First-principles data

Within TASK, a C vacancy near the interface of SiO₂ on the (11̄00) face of 4H-SiC (1.2 Å into the 4H-SiC from interface 2, at a site bonded to 4 Si) (remark: one site in one model; the carrier is trapped on other atoms nearby; involves a charge that breaks a bond of the interface's own; the same calculation in HSE06 missed its lab check) is found to have a transition level above valence band of 4H-SiC (0/-2) of 2.39 eV.